Computed values

Within r2SCAN ΔSCF on r2SCAN+rVV10 geometries, a C atom (bonded to 3 H and N; one of 10 alike) of intact adsorbed Ta(NMe2)5 on dried amorphous SiO2, with strained, exposed Si and 1.4 free OH per nm² (coverage 0.69 per nm²) (remark: its lab check passed, but had no case like this; one small patch, and a learned potential made the glass; the surface is metastable, as it has a lower form; at best metastable, as a reacted form is lower) is found to have a BE(C 1s) relative to E_vac of the surface prior to adsorption (single-line experimental calibration) of 291.71 eV.